* H6Li4Os (R-3c, No. 167): r2SCAN Fröhlich coupling constant α for electrons 2.55, electron polaron stabilization energy 151 meV, electron polaron mass 1.5 mₑ, Fröhlich electron-phonon coupling parameter for holes 6.42, ⟨ħω_LO⟩ 57 meV
* PtAs2 (Pa-3): r2SCAN (remark: without LO-TO splitting) highest-frequency Γ mode without LO–TO splitting 288 1/cm
* As2O4Pb (P21/c, No. 14), at 600 K: r2SCAN frequency ω at which the normalized cumulative κL reaches 50% 25 1/cm, frequency ω at which the normalized cumulative κL reaches 90% 556 1/cm
* trirutile Fe2O6Te, Te(3d) photoemission peak, reference: NiTe2, in space group 164: r2SCAN core-level binding energy referenced to the VBM 575.22 eV, core-level shift 2.60 eV, initial-state contribution to the core-level shift 1.17 eV, final-state contribution to the CLS 1.43 eV